Formula & Case & Theory & Remark & Result \\
\hline
fcc Rh Σ5 (001) twist grain boundary containing Al & solute at its minimum-energy site, area per solute 0.72 nm² & DFT (r2SCAN) & - & distance from the Al solute to the nearest Rh atom 2.43 angstrom; atoms-in-molecules (AIM) charge of the Al solute atom 2.06 e; Voronoi polyhedral volume of the Al solute atom 14.3 Å³ \\
aluminum at the coincidence-lattice interface of rhodium (111) with the titanium-terminated (111) face of TiN & most stable solute position, Γ = 1/1.00 atoms/nm², 16:13 interface supercell, twisted by 13.9°, TiN lattice strained -0.4% and -0.4% & DFT (r2SCAN) & an idealized interface, with no sites tried inside the TiN & distance from the Al solute to the nearest Rh atom 2.65 angstrom; atoms-in-molecules (AIM) charge of the Al solute atom 2.04 e; Hirshfeld magnetic moment of the Al solute 0.00 μB; Voronoi polyhedral volume of the Al solute atom 13.9 Å³ \\